{"formula": "Si-terminated TaSi2(10-12) surface with one Si atom at 0.4 Å depth replaced by Ir", "xc": "RPBE on rescaled rev-vdW-DF2 geometries", "remark": "the same calculation in rev-vdW-DF2 missed its lab check on pure metals", "substitution energy (Ir taken from solid Ir, Si returned to solid Si) [eV]": 0.83, "segregation energy (from the like site 4.2 Å deep, negative if this site is favored) [eV]": -0.33}